DFT results

SG4 run on Mg2AgPd3Zn2 (space group Fmmm, no. 69) finished: formation energy = -0.50 eV per atom
r²SCAN run on ScAgGe(11-20) slab (space group P-6m2, no. 187), t_film = 8.6 Å finished: mean distance to the nearest neighbour = 2.674 Å, distance between the film's outermost nuclei = 6.986 Å, shortest distance between two atoms = 2.539 Å
GGA-PBEsol run on BaMgGa3(100) slab (space group I-4m2, no. 119), t_film = 6.8 Å finished: surface energy = 0.91 J/m²
BEEF-vdW run on TaCo2Al (space group Fm-3m, no. 225), Pd substitutional on Al, substitution level 1/8 (remark: doubtful: it includes the strain energy of another functional's geometry) finished: substitution energy = 1.26 eV
HSE run on ordered Ga0.625Al0.375P0.125As0.875 (space group P1, no. 1), Bi substitutional on As (site 6 of 7), substitution level 1/14 finished: theoretical widest gap near the Fermi level = 1.576 eV, theoretical gap between filled and empty levels = 1.576 eV
HSE12 run on RbCaCl3 (rubidium calcium chloride) (space group P4/mbm, no. 127), (101)-oriented surface, t_film = 6.5 Å finished: electron affinity = 1.12 eV
GGA-PBEsol run on Ba2RhPdGa (space group P4/nmm, no. 129), neutral Ga vacancy defect, 30-atom simulation cell finished: density of states within about 0.4 eV of the Fermi level = 0.483 states/eV per atom
r2SCAN+D3(BJ) run on ZrPt2S3Se3 (space group P3m1), Cl substituting for Se (site 2 of 3), 1 in 12 finished: substitution energy = 0.62 eV
MACE-MPA-0 (machine-learned potential) run on Ag2Cu5 (space group R-3m, no. 166) (remark: without LO-TO splitting) finished: highest zone-center phonon frequency = 233 cm⁻¹
PET-MAD-S 1.6 (machine-learned potential) run on FrNa2LiCu2P2 (space group C2/m, no. 12) finished: formation energy = -0.45 eV per atom
HSE run on Mg4PbSe5 (space group Imm2, no. 44), Te substitutional on Se (next to 4 Mg), doped with 10% tellurium finished: lattice constant a = 4.303 Å, lattice constant b = 22.20 Å, lattice constant c = 6.149 Å, mean distance from the doped site to its 4 nearest neighbours = 2.770 Å, change in volume per atom = 2.631 %
r²SCAN run on Ta3Nb2V2N7 (space group P3m1), W substituting for Ta (site 2 of 3), 16.7% W finished: lattice constant a = 2.892 Å, lattice constant c = 19.64 Å, mean distance from the doped site to its 6 nearest neighbours = 2.156 Å, change in volume per atom = -0.468 %